crystal, space group, case, expt., method, remark, result
C10H6Cl2N2S2, P-1, at p = 4 GPa, -, r2SCAN+D3(BJ)-ATM, -, hole conductivity effective mass (directional harmonic mean) 3.280 m0
MgCd2Zn3S6, P3m1, "+2% biaxial strain in the (11-20) plane, other dimensions held", -, PBEsol, -, hole conductivity effective mass (directional harmonic mean) 0.509 m0; E(ε) − E(0) 7.502 meV atom⁻¹; mean biaxial stress (tension positive) 2.919 GPa
CdS, R3m, -, CdS (P63mc): hole mass 0.81 m_e (300 K), PBEsol, -, hole conductivity effective mass (directional harmonic mean) 0.319 m0
Ba4Sr3MgGe4, Pm, -, -, r²SCAN, -, hole conductivity effective mass (directional harmonic mean) 1.075 m0
SiSSe, P21/c, -2% uniaxial strain along [001], -, GLLB-SC, -, hole conductivity effective mass (directional harmonic mean) 1.539 m0
Na4UO5, I4/m, -, -, SOGGA11, doubtful, hole conductivity effective mass (directional harmonic mean) 5.098 m0
Ba2Sr4N3H3, C2/m, "biaxial ε_∥ = +0.5%, (010) plane", -, PBEsol, doubtful, hole conductivity effective mass (directional harmonic mean) 1.520 m0
SiGe5N8, Pm, -, -, mBJ, doubtful, hole conductivity effective mass (directional harmonic mean) 4.359 m0